Relaxed structures from a DFT study of S on O's site near the interface of amorphous HfO2 on monolayer WS2

They can include metastable forms and reference structures, such as a clean host or a free molecule. Learned potentials proposed many of the starting structures, and made any amorphous part.

A periodic cell (H8Hf46O95S33W16), relaxed in r2SCAN+rVV10:
198
Lattice="12.6808 0 0 0 10.9819 0 0 0 19.6542" pbc="T T T"
S 1.396 1.442 1.501
S 4.543 1.446 1.508
S 7.713 1.44 1.478
S 10.91 1.447 1.503
S 2.97 4.186 1.537
S 6.129 4.18 1.488
S 9.328 4.163 1.49
S 12.5 4.173 1.498
S 1.402 6.927 1.498
S 4.531 6.948 1.524
S 7.717 6.926 1.467
S 10.911 6.91 1.455
S 2.983 9.69 1.5
S 6.132 9.687 1.506
S 9.324 9.7 1.482
S 12.512 9.681 1.459
W 9.305 0.535 3.045
W 7.725 3.271 3.041
W 6.143 6.019 3.045
W 9.31 6.013 3.024
W 12.492 6.012 3.049
W 7.723 8.756 3.033
W 10.922 8.75 3.006
W 2.967 0.529 3.078
W 6.138 0.53 3.064
W 12.489 0.511 3.051
W 1.387 3.263 3.086
W 4.562 3.27 3.078
W 10.909 3.272 3.07
W 2.975 6.019 3.088
W 1.397 8.759 3.05
W 4.56 8.772 3.075
S 1.361 1.421 4.623
S 4.558 1.439 4.642
S 7.723 1.448 4.619
S 10.884 1.421 4.624
S 6.158 4.198 4.616
S 9.307 4.196 4.609
S 12.483 4.199 4.636
S 1.385 6.934 4.632
S 4.582 6.937 4.626
S 7.735 6.933 4.598
S 10.884 6.93 4.574
S 9.328 9.648 4.551
S 2.967 9.674 4.638
S 6.161 9.677 4.631
S 12.486 9.651 4.589
S 2.986 4.184 4.655
H 9.033 10.05 6.684
H 11.282 7.378 6.97
H 9.056 3.267 7.064
O 2.438 1.769 7.167
O 3.561 6.593 7.264
O 12.169 7.448 7.345
O 11.991 10.573 7.349
O 12.12 2.497 7.372
H 6.339 5.306 7.416
O 9.21 10.718 7.354
Hf 10.797 1.098 7.579
O 1.653 4.635 7.566
O 6.621 6.227 7.555
O 5.346 3.774 7.71
O 4.316 9.623 7.797
O 8.983 2.719 7.865
Hf 3.647 4.79 8.137
O 1.936 9.611 8.074
O 5.159 0.968 8.207
O 11.005 4.937 8.172
Hf 3.09 0.322 8.263
Hf 1.121 2.748 8.343
O 7.602 8.896 8.413
Hf 0.124 5.72 8.483
Hf 12.668 9.146 8.487
Hf 6.581 2.479 8.577
Hf 3.33 7.961 8.626
Hf 5.988 10.072 8.8
O 1.348 7.353 9.088
O 7.483 0.594 9.223
Hf 7.191 6.993 9.238
O 1.106 1.057 9.413
O 9.106 6.362 9.365
O 10.694 8.783 9.416
Hf 9.092 9.993 9.407
O 10.473 0.629 9.469
O 3.12 3.116 9.461
O 7.491 4.284 9.469
Hf 9.65 4.351 9.455
O 5.352 8.048 9.568
O 3.742 5.946 9.734
O 0.555 4.179 9.814
O 12.074 6.486 10.284
O 3.304 0.32 10.362
O 0.462 9.562 10.438
O 5.837 2.412 10.457
O 11.066 3.107 10.467
O 5.791 10.438 10.736
O 3.106 8.311 10.844
O 8.421 8.482 10.83
Hf 10.179 7.266 10.925
O 8.486 2.568 10.972
Hf 3.687 2.263 11.128
O 6.566 6.176 11.08
Hf 0.894 7.671 11.233
Hf 1.025 0.345 11.273
Hf 10.247 1.543 11.31
O 10.229 5.236 11.325
Hf 4.587 6.799 11.338
O 8.825 10.884 11.321
Hf 7.04 0.973 11.424
Hf 7.067 4.133 11.495
Hf 12.228 4.614 11.522
Hf 4.06 10.002 11.836
O 1.237 5.744 11.984
S 4.688 4.295 12.145
O 11.609 8.107 12.131
O 11.979 0.734 12.217
O 1.952 2.085 12.164
O 5.286 8.515 12.501
O 2.189 10.301 12.556
O 4.651 0.873 12.653
Hf 8.211 9.253 12.753
O 6.913 2.421 12.998
O 9.218 7.371 13.015
O 8.212 4.702 13.084
O 1.439 7.997 13.103
O 3.659 6.652 13.228
O 7.046 10.823 13.179
O 9.791 1.753 13.299
O 12.414 3.606 13.276
O 9.896 9.847 13.511
O 2.672 4.146 13.922
O 12.14 6.245 13.902
Hf 1.669 6.105 14.011
Hf 10.991 7.976 14.074
Hf 11.113 0.4 14.194
Hf 1.343 2.65 14.159
Hf 8.52 3.05 14.321
O 5.954 5.968 14.304
Hf 5.859 0.984 14.398
Hf 4.958 7.759 14.387
O 7.16 8.339 14.437
Hf 1.567 9.491 14.449
Hf 7.998 6.317 14.461
O 12.195 9.636 14.548
O 1.707 0.578 14.725
Hf 4.507 4.545 14.681
O 3.535 9.165 14.867
O 4.687 2.499 15.174
O 9.933 6.252 15.234
Hf 11.508 4.871 15.329
O 12.396 1.798 15.358
O 7.428 1.826 15.522
O 10.154 3.317 15.496
O 0.847 4.624 15.457
O 1.282 7.572 15.464
O 7.764 4.553 15.564
O 3.406 5.989 15.627
O 5.664 10.422 15.625
O 10.088 0.6 15.834
O 9.865 8.776 15.924
O 2.203 2.63 16.194
O 5.223 7.916 16.412
O 7.784 6.975 16.532
O 11.915 6.526 16.645
Hf 7.039 8.96 16.579
O 5.219 4.493 16.713
O 1.599 9.71 16.7
Hf 1.23 0.76 16.754
Hf 3.852 9.549 16.897
Hf 11.174 2.118 17.074
Hf 4.169 2.457 17.174
Hf 10.092 7.188 17.188
O 8.023 10.591 17.18
O 11.745 4.093 17.287
Hf 0.773 7.766 17.327
O 12.006 0.159 17.402
O 3.289 0.561 17.381
Hf 1.159 4.012 17.386
Hf 7.16 5.109 17.382
Hf 10.189 10.232 17.401
Hf 7.696 1.602 17.511
Hf 3.721 6.023 17.588
O 3.025 7.966 17.887
O 5.769 1.598 17.981
O 1.587 5.959 17.966
O 11.524 8.556 17.989
O 0.483 2.221 18.071
O 3.184 4.005 18.134
O 5.609 9.578 18.142
O 9.689 1.315 18.23
O 7.791 3.473 18.181
O 9.106 5.705 18.282
O 8.853 8.576 18.296
O 5.645 6.165 18.55
H 5.784 10.474 18.475
H 9.509 4.921 18.676
H 5.83 6.99 19.015
H 8.693 8.433 19.234

A periodic cell (H8Hf46O95S33W16, charge +2), relaxed in r2SCAN+rVV10:
198
Lattice="12.6808 0 0 0 10.9819 0 0 0 19.6542" pbc="T T T"
S 1.318 1.371 1.512
S 4.466 1.378 1.522
S 7.634 1.373 1.492
S 10.83 1.38 1.517
S 2.891 4.114 1.545
S 6.05 4.115 1.508
S 9.247 4.103 1.504
S 12.422 4.106 1.504
S 10.83 6.847 1.471
S 1.324 6.859 1.504
S 4.454 6.878 1.545
S 7.639 6.862 1.49
S 2.909 9.621 1.512
S 6.052 9.618 1.53
S 9.238 9.628 1.501
S 12.43 9.614 1.47
W 9.233 5.949 3.043
W 10.843 8.685 3.023
W 12.412 0.443 3.062
W 2.889 0.459 3.09
W 6.059 0.463 3.081
W 9.223 0.467 3.057
W 1.308 3.194 3.095
W 4.481 3.202 3.093
W 7.647 3.204 3.056
W 10.832 3.211 3.078
W 2.891 5.946 3.096
W 12.414 5.946 3.056
W 6.064 5.951 3.071
W 1.319 8.691 3.057
W 4.478 8.703 3.096
W 7.642 8.689 3.056
S 1.284 1.351 4.635
S 7.644 1.383 4.634
S 10.805 1.361 4.624
S 6.08 4.125 4.632
S 9.231 4.129 4.622
S 12.407 4.137 4.639
S 1.306 6.867 4.637
S 7.66 6.866 4.616
S 10.813 6.865 4.593
S 2.884 9.605 4.65
S 9.25 9.583 4.571
S 12.411 9.584 4.598
S 4.478 1.37 4.655
S 2.9 4.115 4.666
S 4.488 6.863 4.651
S 6.079 9.61 4.652
H 8.985 10.09 6.666
H 11.412 7.401 6.868
H 9.033 3.349 7.018
O 2.41 1.944 7.166
O 12.039 2.573 7.286
H 6.272 5.483 7.31
O 11.912 10.649 7.284
O 9.149 10.764 7.338
O 12.224 7.509 7.383
Hf 10.717 1.178 7.488
O 6.636 6.362 7.501
O 5.337 3.888 7.732
O 1.636 4.746 7.7
O 8.98 2.804 7.825
O 3.64 6.611 7.761
O 4.297 9.801 7.822
O 1.904 9.783 8.025
O 5.184 1.097 8.217
O 11.146 4.991 8.217
Hf 3.101 0.527 8.333
Hf 1.028 2.808 8.265
Hf 3.654 4.718 8.342
Hf 12.649 9.294 8.442
Hf 6.626 2.58 8.493
O 7.566 8.981 8.451
Hf 0.181 5.864 8.569
Hf 3.251 8.253 8.684
Hf 5.972 10.192 8.825
O 1.316 7.503 9.142
O 7.5 0.667 9.216
Hf 7.221 7.054 9.187
O 0.994 1.131 9.329
O 9.174 6.503 9.296
O 10.434 0.766 9.413
O 7.615 4.46 9.367
Hf 9.71 4.468 9.422
O 10.704 8.872 9.429
Hf 9.104 10.074 9.383
O 2.96 3.11 9.491
O 5.313 8.104 9.588
O 0.709 4.203 10.081
O 3.136 0.172 10.342
O 3.758 5.392 10.329
O 6.091 2.636 10.362
O 12.106 6.511 10.415
O 0.436 9.657 10.405
O 11.108 3.256 10.542
O 3.074 8.258 10.808
O 5.748 10.607 10.765
Hf 10.155 7.391 10.928
O 8.406 8.564 10.854
O 8.564 2.675 11.047
O 6.529 6.197 11.039
Hf 1.119 0.468 11.204
Hf 2.449 3.955 11.245
Hf 0.837 7.861 11.242
Hf 7.098 1.062 11.303
Hf 10.32 1.598 11.297
O 10.094 5.352 11.323
Hf 4.634 6.982 11.318
O 8.871 10.957 11.294
Hf 7.168 4.237 11.356
Hf 12.05 4.739 11.721
Hf 3.996 10.163 11.874
O 1.357 5.597 11.983
O 1.707 2.257 12.142
O 11.605 8.228 12.133
O 11.99 0.758 12.193
O 5.268 8.604 12.507
O 2.055 10.241 12.529
S 5.097 3.488 12.559
Hf 8.193 9.331 12.782
O 6.468 2.504 12.86
O 9.213 7.412 13.011
O 8.177 4.633 13.111
O 1.535 7.901 13.08
O 7.148 0.045 13.171
O 4.458 0.536 13.16
O 3.826 6.504 13.16
O 9.773 1.748 13.291
O 12.275 3.607 13.382
O 9.896 9.855 13.521
O 2.766 4.118 13.633
O 12.109 6.166 13.686
Hf 1.785 6.095 14.025
Hf 11.144 0.388 14.147
Hf 10.986 7.968 14.079
Hf 1.331 2.628 14.192
Hf 8.592 3.041 14.395
O 5.981 5.952 14.368
Hf 5.029 7.782 14.385
O 7.163 8.336 14.439
Hf 1.573 9.465 14.43
Hf 5.82 0.818 14.531
Hf 8.024 6.294 14.458
O 12.211 9.617 14.524
O 1.702 0.56 14.711
Hf 4.599 4.519 14.785
O 3.511 9.044 14.893
Hf 11.558 4.818 15.244
O 9.966 6.187 15.177
O 4.791 2.461 15.302
O 12.418 1.801 15.36
O 0.93 4.577 15.352
O 1.259 7.538 15.418
O 7.477 1.803 15.493
O 10.162 3.308 15.525
O 7.779 4.537 15.587
O 3.345 5.886 15.614
O 5.649 10.238 15.69
O 10.153 0.585 15.818
O 9.936 8.716 15.882
O 2.271 2.621 16.143
O 5.209 7.794 16.433
O 11.948 6.505 16.523
O 7.848 6.941 16.523
Hf 1.27 0.723 16.747
Hf 7.046 8.876 16.683
O 1.613 9.671 16.678
O 5.251 4.522 16.752
Hf 3.853 9.477 16.91
Hf 11.227 2.081 17.092
O 8.054 10.54 17.092
Hf 4.203 2.395 17.242
O 11.822 4.069 17.208
Hf 10.136 7.13 17.156
Hf 1.216 3.99 17.345
Hf 0.784 7.729 17.305
O 12.05 0.126 17.403
O 3.309 0.516 17.378
Hf 7.21 5.089 17.425
Hf 10.229 10.195 17.358
Hf 7.744 1.557 17.499
Hf 3.76 6.009 17.598
O 1.595 5.926 17.924
O 3.014 7.923 17.895
O 5.82 1.512 17.971
O 0.544 2.202 18.043
O 11.556 8.487 17.962
O 3.214 3.986 18.136
O 9.72 1.251 18.211
O 7.818 3.423 18.168
O 5.617 9.485 18.185
O 9.154 5.67 18.284
O 8.884 8.548 18.258
H 5.787 10.374 18.539
O 5.68 6.121 18.584
H 9.547 4.92 18.748
H 5.855 6.847 19.195
H 8.789 8.456 19.213

A periodic cell (H8Hf46O95S33W16, charge +1, net moment 1 μB), relaxed in r2SCAN+rVV10:
198
Lattice="12.6808 0 0 0 10.9819 0 0 0 19.6542" pbc="T T T"
S 1.326 1.367 1.516
S 4.473 1.372 1.524
S 7.643 1.368 1.492
S 10.839 1.374 1.518
S 2.899 4.109 1.549
S 6.057 4.11 1.505
S 9.256 4.097 1.503
S 12.431 4.101 1.508
S 10.839 6.842 1.473
S 1.332 6.855 1.507
S 4.462 6.872 1.541
S 7.648 6.856 1.487
S 2.916 9.617 1.514
S 6.061 9.613 1.529
S 9.248 9.625 1.504
S 12.438 9.609 1.474
W 9.241 5.944 3.042
W 10.851 8.68 3.026
W 12.419 0.438 3.066
W 2.897 0.454 3.093
W 6.068 0.458 3.081
W 9.233 0.463 3.059
W 1.316 3.189 3.099
W 4.49 3.197 3.094
W 7.655 3.2 3.055
W 10.839 3.205 3.08
W 2.901 5.943 3.098
W 6.073 5.946 3.066
W 12.422 5.941 3.059
W 1.327 8.686 3.061
W 4.487 8.697 3.095
W 7.652 8.684 3.056
S 1.291 1.345 4.638
S 7.653 1.378 4.633
S 10.811 1.356 4.628
S 6.089 4.122 4.632
S 9.238 4.124 4.623
S 12.413 4.132 4.643
S 1.314 6.863 4.641
S 4.502 6.859 4.648
S 7.667 6.86 4.615
S 10.819 6.858 4.595
S 9.257 9.579 4.574
S 12.418 9.579 4.602
S 4.488 1.365 4.658
S 2.913 4.112 4.669
S 2.894 9.599 4.652
S 6.088 9.605 4.65
H 8.975 10.075 6.695
H 11.326 7.414 6.931
O 2.418 1.918 7.146
H 9.015 3.351 7.074
O 12.039 2.55 7.269
O 11.915 10.637 7.292
H 6.318 5.428 7.384
O 12.172 7.502 7.392
O 9.148 10.754 7.357
Hf 10.717 1.16 7.517
O 6.662 6.326 7.532
O 1.595 4.752 7.623
O 3.61 6.662 7.588
O 5.348 3.885 7.777
O 8.964 2.796 7.873
O 4.305 9.8 7.855
O 1.909 9.773 8.032
Hf 1.039 2.81 8.23
Hf 3.626 4.782 8.221
Hf 3.103 0.516 8.348
O 5.176 1.102 8.277
O 11.107 4.951 8.268
O 7.563 8.971 8.488
Hf 12.652 9.276 8.456
Hf 6.612 2.582 8.615
Hf 0.144 5.84 8.565
Hf 3.253 8.225 8.669
Hf 5.981 10.2 8.87
O 1.303 7.496 9.113
Hf 7.222 7.026 9.234
O 7.507 0.669 9.255
O 1.028 1.152 9.332
O 9.166 6.459 9.342
O 10.459 0.741 9.435
O 2.969 3.17 9.417
O 10.705 8.862 9.441
Hf 9.096 10.067 9.416
O 7.564 4.443 9.455
Hf 9.672 4.41 9.497
O 5.303 8.063 9.584
O 0.693 4.235 10.011
O 3.607 5.573 10.119
O 3.158 0.184 10.358
O 12.12 6.517 10.42
O 0.45 9.666 10.412
O 6.065 2.578 10.504
O 11.157 3.228 10.568
O 3.062 8.28 10.803
O 5.791 10.571 10.807
Hf 10.182 7.369 10.941
O 8.426 8.541 10.863
O 8.623 2.698 10.97
O 6.527 6.188 11.079
Hf 1.146 0.483 11.211
Hf 2.464 3.987 11.163
Hf 0.865 7.861 11.233
Hf 10.345 1.586 11.319
Hf 4.612 6.942 11.295
O 8.892 10.945 11.33
Hf 7.127 1.048 11.438
O 10.14 5.335 11.353
Hf 7.163 4.192 11.48
Hf 12.075 4.72 11.715
Hf 4.028 10.178 11.895
O 1.365 5.584 11.978
O 1.705 2.317 12.107
O 11.626 8.219 12.149
O 12.026 0.75 12.216
S 4.813 3.848 12.256
O 5.215 8.561 12.508
O 2.083 10.271 12.545
Hf 8.231 9.28 12.793
O 6.943 2.424 13.017
O 9.248 7.391 13.029
O 4.54 0.632 13.082
O 8.264 4.69 13.127
O 3.783 6.46 13.137
O 1.543 7.907 13.08
O 7.124 10.871 13.209
O 9.808 1.738 13.299
O 12.274 3.612 13.403
O 9.926 9.836 13.54
O 12.133 6.164 13.71
O 2.698 4.115 13.761
Hf 1.748 6.087 14.037
Hf 11.014 7.963 14.098
Hf 11.15 0.384 14.167
Hf 1.314 2.629 14.194
O 5.984 5.906 14.304
Hf 8.538 3.017 14.365
Hf 5.004 7.724 14.37
O 7.15 8.303 14.426
Hf 1.59 9.475 14.429
Hf 5.888 0.901 14.49
Hf 8.031 6.29 14.473
O 12.229 9.611 14.552
O 1.714 0.571 14.713
Hf 4.566 4.494 14.716
O 3.542 9.075 14.869
O 9.97 6.194 15.202
O 4.775 2.488 15.265
Hf 11.534 4.806 15.26
O 12.423 1.784 15.382
O 0.899 4.593 15.401
O 1.287 7.55 15.421
O 10.175 3.28 15.527
O 7.495 1.806 15.595
O 7.785 4.532 15.593
O 3.391 5.931 15.581
O 5.682 10.328 15.701
O 10.153 0.56 15.835
O 9.913 8.725 15.906
O 2.248 2.626 16.164
O 5.231 7.829 16.402
O 11.955 6.535 16.516
O 7.833 6.95 16.533
Hf 7.053 8.91 16.635
O 5.24 4.53 16.723
O 1.626 9.685 16.671
Hf 1.259 0.736 16.755
Hf 3.877 9.512 16.883
Hf 11.205 2.098 17.09
Hf 4.198 2.421 17.221
O 11.797 4.09 17.241
Hf 10.141 7.136 17.169
O 8.054 10.548 17.181
Hf 0.794 7.747 17.302
O 12.047 0.135 17.428
O 3.309 0.533 17.374
Hf 1.198 4 17.366
Hf 7.194 5.093 17.413
Hf 10.228 10.201 17.385
Hf 7.722 1.567 17.572
Hf 3.762 6.017 17.57
O 1.603 5.946 17.927
O 3.039 7.942 17.868
O 5.784 1.557 18.021
O 11.572 8.496 17.975
O 0.529 2.215 18.061
O 3.212 4.003 18.131
O 9.722 1.28 18.234
O 7.795 3.449 18.214
O 5.628 9.468 18.177
O 9.151 5.67 18.28
O 8.911 8.536 18.284
O 5.666 6.149 18.571
H 5.808 10.343 18.557
H 9.542 4.896 18.704
H 5.84 6.949 19.082
H 8.793 8.417 19.232

A periodic cell (H8Hf46O95S33W16, charge +2), relaxed in HSE06+D3(BJ):
198
Lattice="12.6808 0 0 0 10.9819 0 0 0 19.6542" pbc="T T T"
S 1.205 1.365 1.497
S 4.366 1.37 1.506
S 7.544 1.369 1.498
S 10.719 1.379 1.526
S 2.785 4.106 1.526
S 5.959 4.109 1.498
S 9.147 4.107 1.518
S 12.309 4.104 1.503
S 10.722 6.848 1.49
S 1.215 6.853 1.488
S 4.361 6.866 1.516
S 7.551 6.861 1.499
S 2.802 9.614 1.492
S 5.957 9.614 1.526
S 9.13 9.622 1.516
S 12.311 9.609 1.473
W 12.305 0.44 3.045
W 7.546 3.2 3.047
W 5.963 5.945 3.044
W 9.132 5.946 3.049
W 12.313 5.944 3.041
W 1.214 8.687 3.03
W 10.735 8.684 3.027
W 2.784 0.453 3.056
W 5.956 0.46 3.059
W 9.122 0.461 3.057
W 1.204 3.188 3.065
W 4.379 3.196 3.059
W 10.728 3.208 3.073
W 2.79 5.943 3.058
W 4.373 8.695 3.06
W 7.54 8.685 3.052
S 1.184 1.345 4.588
S 4.37 1.367 4.61
S 7.536 1.377 4.608
S 10.708 1.359 4.606
S 2.803 4.114 4.614
S 5.967 4.12 4.595
S 9.126 4.122 4.608
S 12.314 4.134 4.606
S 1.212 6.865 4.594
S 4.384 6.857 4.599
S 7.545 6.859 4.597
S 10.721 6.861 4.583
S 2.782 9.6 4.603
S 5.962 9.607 4.614
S 9.14 9.583 4.569
S 12.317 9.584 4.572
H 8.931 10.135 6.71
H 11.397 7.41 6.852
O 2.28 1.881 7.032
H 8.925 3.427 7.085
O 11.925 2.638 7.253
O 11.847 10.742 7.26
O 12.202 7.55 7.36
O 9.083 10.8 7.388
Hf 10.624 1.238 7.514
H 6.365 5.497 7.451
O 1.59 4.844 7.604
O 6.705 6.39 7.613
O 3.572 6.789 7.615
O 5.398 4.014 7.805
O 8.899 2.883 7.887
O 4.284 9.956 7.905
O 1.883 9.923 8.038
Hf 0.984 2.894 8.083
Hf 3.647 4.895 8.153
O 5.161 1.244 8.327
Hf 3.089 0.694 8.37
O 11.143 5.08 8.35
Hf 12.625 9.367 8.363
Hf 0.183 5.943 8.619
O 7.526 9.069 8.578
Hf 6.592 2.708 8.725
Hf 3.219 8.378 8.655
Hf 5.966 10.344 8.897
O 1.264 7.664 9.123
O 3.015 3.143 9.176
O 7.474 0.789 9.325
Hf 7.216 7.124 9.302
O 10.413 0.808 9.444
O 1.039 1.367 9.37
O 9.138 6.51 9.381
O 10.701 8.883 9.415
Hf 9.112 10.102 9.444
Hf 9.696 4.486 9.536
O 7.589 4.441 9.598
O 5.266 8.121 9.594
O 0.706 4.281 9.963
O 3.594 5.508 10.114
O 0.343 9.852 10.309
O 3.117 0.27 10.402
O 11.132 3.268 10.619
O 12.276 6.572 10.554
O 5.983 2.718 10.657
O 3.038 8.335 10.78
O 5.724 10.695 10.823
Hf 2.459 3.876 10.941
O 8.473 8.551 10.905
Hf 10.238 7.394 10.954
O 8.576 2.704 11.101
O 6.436 6.156 11.086
Hf 1.13 0.553 11.179
Hf 4.57 6.983 11.249
Hf 0.836 8.14 11.225
O 10.187 5.392 11.323
Hf 10.332 1.624 11.352
O 8.887 10.966 11.354
Hf 7.125 1.103 11.49
Hf 7.111 4.204 11.592
Hf 12.126 4.74 11.792
Hf 4.012 10.198 11.899
O 1.743 2.318 12.144
O 12.025 0.78 12.224
O 1.489 5.172 12.228
O 11.618 8.359 12.152
O 5.267 8.609 12.425
O 1.961 10.11 12.433
S 4.39 3.502 12.563
Hf 8.301 9.305 12.815
O 6.931 2.426 13.123
O 3.819 6.627 13.113
O 9.29 7.39 13.062
O 1.439 7.749 13.063
O 8.333 4.652 13.174
O 7.121 10.86 13.19
O 4.467 0.492 13.255
O 9.823 1.69 13.348
O 12.237 3.512 13.43
O 11.889 6.054 13.49
O 9.976 9.827 13.596
O 3.323 3.934 13.835
Hf 2.092 6.035 14.019
O 6.073 5.986 14.077
Hf 11.085 7.907 14.115
Hf 11.225 0.331 14.152
Hf 1.359 2.571 14.182
Hf 5.12 7.8 14.295
Hf 8.577 2.951 14.399
O 7.239 8.325 14.436
Hf 1.646 9.377 14.382
Hf 5.929 0.843 14.529
Hf 8.092 6.293 14.465
O 12.298 9.538 14.588
O 1.691 0.498 14.653
O 3.628 9.113 14.809
Hf 5.137 4.424 14.986
Hf 11.604 4.749 15.111
O 1.079 4.519 15.197
O 9.94 6.015 15.268
O 12.483 1.778 15.363
O 4.948 2.408 15.447
O 1.608 7.453 15.383
O 7.43 4.465 15.533
O 7.588 1.713 15.64
O 10.177 3.283 15.564
O 3.669 5.735 15.604
O 10.253 0.527 15.838
O 5.776 10.289 15.759
O 9.944 8.653 15.908
O 2.314 2.522 16.118
O 12.036 6.703 16.108
O 5.309 7.817 16.327
O 7.875 6.88 16.527
Hf 7.138 8.864 16.649
O 1.7 9.617 16.616
Hf 1.307 0.672 16.715
Hf 3.957 9.438 16.859
O 5.338 4.441 16.99
Hf 11.264 2.09 17.065
O 11.919 4.149 17.103
Hf 10.261 7.071 17.128
Hf 0.897 7.701 17.202
O 8.146 10.488 17.229
Hf 4.249 2.307 17.333
Hf 1.286 3.939 17.256
O 12.125 0.09 17.413
O 3.35 0.45 17.392
Hf 10.303 10.165 17.369
Hf 7.296 5.082 17.497
Hf 7.79 1.505 17.62
Hf 3.817 5.936 17.61
O 1.641 5.89 17.811
O 3.122 7.871 17.843
O 11.707 8.35 17.938
O 0.555 2.206 17.988
O 5.862 1.525 18.124
O 3.209 3.927 18.138
O 9.817 1.227 18.218
O 7.959 3.407 18.158
O 5.707 9.336 18.185
O 9.253 5.656 18.302
O 9.062 8.467 18.271
O 5.748 6.184 18.58
H 5.885 10.15 18.668
H 9.629 4.898 18.755
H 5.902 7.008 19.052
H 8.968 8.339 19.217

A periodic cell (H8Hf46O95S33W16, charge +1, net moment 1 μB), relaxed in HSE06+D3(BJ):
198
Lattice="12.6808 0 0 0 10.9819 0 0 0 19.6542" pbc="T T T"
S 1.263 1.379 1.514
S 4.419 1.384 1.519
S 7.591 1.382 1.503
S 10.778 1.389 1.53
S 2.839 4.12 1.539
S 6.006 4.122 1.509
S 9.198 4.114 1.517
S 12.366 4.116 1.513
S 1.269 6.867 1.505
S 4.41 6.884 1.534
S 7.595 6.871 1.499
S 10.778 6.858 1.489
S 2.855 9.629 1.508
S 6.006 9.625 1.527
S 9.185 9.635 1.521
S 12.373 9.624 1.482
W 9.183 5.957 3.045
W 1.267 8.7 3.045
W 10.791 8.694 3.027
W 2.84 0.467 3.073
W 6.01 0.469 3.067
W 9.175 0.475 3.059
W 12.363 0.453 3.058
W 1.258 3.203 3.081
W 4.432 3.209 3.073
W 7.598 3.212 3.052
W 10.781 3.219 3.077
W 2.843 5.955 3.074
W 6.014 5.958 3.055
W 12.364 5.955 3.051
W 4.428 8.71 3.074
W 7.59 8.696 3.052
S 1.242 1.362 4.611
S 4.428 1.379 4.623
S 7.591 1.389 4.614
S 10.761 1.369 4.61
S 2.854 4.126 4.63
S 6.023 4.133 4.606
S 9.179 4.136 4.608
S 12.361 4.145 4.619
S 1.262 6.876 4.609
S 4.438 6.872 4.614
S 7.602 6.873 4.599
S 10.767 6.873 4.583
S 2.836 9.614 4.618
S 6.021 9.618 4.623
S 9.194 9.592 4.562
S 12.366 9.594 4.581
H 9.01 10.082 6.679
H 11.373 7.405 6.89
O 2.424 1.904 7.134
H 9.031 3.348 7.053
O 12.057 2.544 7.27
O 11.925 10.632 7.288
H 6.339 5.43 7.401
O 12.2 7.499 7.374
O 9.168 10.751 7.35
Hf 10.736 1.159 7.508
O 6.703 6.317 7.533
O 1.613 4.747 7.624
O 3.621 6.657 7.596
O 5.367 3.894 7.785
O 8.989 2.8 7.851
O 4.316 9.802 7.855
O 1.921 9.766 8.017
Hf 1.063 2.806 8.219
Hf 3.644 4.782 8.229
Hf 3.108 0.508 8.337
O 5.188 1.103 8.27
O 11.124 4.966 8.26
Hf 12.664 9.273 8.446
O 7.572 8.985 8.491
Hf 6.62 2.584 8.618
Hf 0.162 5.84 8.557
Hf 3.263 8.227 8.658
Hf 5.991 10.215 8.863
O 1.312 7.499 9.106
Hf 7.236 7.044 9.227
O 7.517 0.672 9.25
O 1.062 1.151 9.325
O 9.169 6.456 9.344
O 10.468 0.742 9.425
O 2.974 3.176 9.41
O 10.718 8.859 9.429
Hf 9.114 10.07 9.408
O 7.596 4.41 9.457
Hf 9.696 4.416 9.483
O 5.315 8.059 9.573
O 0.703 4.231 10.01
O 3.624 5.556 10.131
O 3.175 0.171 10.347
O 12.142 6.515 10.41
O 0.468 9.663 10.401
O 6.082 2.578 10.509
O 11.158 3.233 10.565
O 3.079 8.27 10.783
O 5.811 10.567 10.799
Hf 10.203 7.368 10.926
O 8.454 8.543 10.859
O 8.633 2.682 10.987
O 6.532 6.176 11.052
Hf 1.17 0.477 11.202
Hf 2.472 3.986 11.161
Hf 0.884 7.86 11.225
Hf 10.358 1.585 11.312
O 10.162 5.339 11.338
Hf 4.626 6.945 11.281
O 8.908 10.944 11.321
Hf 7.143 1.05 11.437
Hf 7.186 4.186 11.476
Hf 12.09 4.721 11.708
Hf 4.052 10.185 11.888
O 1.377 5.581 11.971
O 1.727 2.308 12.098
O 11.649 8.206 12.135
O 12.044 0.752 12.198
S 4.837 3.84 12.248
O 5.212 8.554 12.5
O 2.109 10.267 12.532
Hf 8.263 9.284 12.786
O 6.961 2.424 13.018
O 9.27 7.398 13.024
O 4.58 0.64 13.06
O 8.281 4.693 13.125
O 3.824 6.43 13.127
O 1.578 7.898 13.066
O 7.148 10.868 13.199
O 9.837 1.738 13.292
O 12.305 3.617 13.389
O 9.955 9.835 13.529
O 2.716 4.114 13.74
O 12.155 6.163 13.709
Hf 1.764 6.08 14.025
Hf 11.037 7.968 14.082
Hf 11.18 0.384 14.15
Hf 1.336 2.63 14.182
O 6.011 5.904 14.301
Hf 8.567 3.021 14.355
Hf 5.024 7.715 14.356
O 7.167 8.299 14.41
Hf 1.614 9.467 14.416
Hf 5.916 0.911 14.474
Hf 8.059 6.293 14.474
O 12.258 9.613 14.517
O 1.728 0.563 14.701
Hf 4.582 4.502 14.702
O 3.565 9.068 14.857
O 10.002 6.21 15.198
O 4.8 2.493 15.254
Hf 11.561 4.811 15.259
O 12.448 1.782 15.364
O 0.922 4.584 15.39
O 1.288 7.548 15.403
O 10.205 3.286 15.508
O 7.522 1.81 15.583
O 7.823 4.543 15.59
O 3.408 5.929 15.568
O 5.705 10.332 15.684
O 10.187 0.557 15.819
O 9.976 8.723 15.899
O 2.27 2.617 16.148
O 5.246 7.836 16.388
O 11.983 6.503 16.543
O 7.853 6.968 16.532
Hf 7.054 8.924 16.619
Hf 1.287 0.731 16.738
O 5.26 4.541 16.704
O 1.656 9.679 16.652
Hf 3.892 9.502 16.869
Hf 11.236 2.089 17.07
Hf 4.222 2.411 17.205
O 11.828 4.068 17.227
Hf 10.179 7.143 17.17
O 8.081 10.539 17.169
Hf 0.825 7.733 17.291
O 12.075 0.136 17.415
O 3.331 0.529 17.358
Hf 1.223 3.989 17.352
Hf 7.219 5.097 17.404
Hf 10.262 10.201 17.366
Hf 7.748 1.565 17.558
Hf 3.78 6.004 17.56
O 1.639 5.93 17.92
O 3.055 7.931 17.852
O 5.81 1.552 18.003
O 0.562 2.205 18.042
O 11.625 8.49 17.962
O 3.237 3.989 18.111
O 9.746 1.277 18.21
O 7.808 3.446 18.194
O 5.642 9.487 18.16
O 9.17 5.673 18.271
O 8.992 8.552 18.293
H 5.809 10.371 18.513
O 5.676 6.125 18.57
H 9.555 4.903 18.697
H 5.852 6.879 19.138
H 8.895 8.48 19.244
